At the CCSD(T)//ωB97X-D3(BJ) level, the process AlCl₃(CO)(g) + e⁻ → AlCl₂(CO)(g) + Cl⁺(g) + 2e⁻ (remark: not checked against measurements) shows a reaction threshold energy from thermochemistry at 0 K of 18.06 eV.
According to B2GP-PLYP-D3(BJ)//ωB97X-D3(BJ), the removal of CH₂F from gaseous CHF₂CF₂CH₂F to leave CHF₂CF₂ (parent molecule: 1,1,2,2,3-pentafluoropropane) (remark: not checked against measurements) has a dissociation energy at 0 K of 3.93 eV.